Formula  Space group  Case  Functional  Mean lattice constant a (of the host's cell) [Å]
copper  Fm$\bar{3}$m, #225  ordered alloy with Mo on 1 of 16 Cu sites, neutral Cu15Mo cell of symmetry Im-3m  RPBE  3.704
InP  F-43m  ordered alloy with N on 1 of 8 P sites, neutral In8P7N cell of symmetry F-43m  DFT-r2SCAN  5.794
germanium  Fd$\bar{3}$m, #227  ordered alloy with Bi on 1 of 16 Ge sites, neutral Ge15Bi cell of symmetry F-43m  DFT-r2SCAN  5.795
titanium(III) nitride  Fm$\bar{3}$m, #225  ordered alloy with Nb on 1 of 8 Ti sites, neutral Ti7NbN8 cell of symmetry Fm-3m  DFT-PBEsol  4.229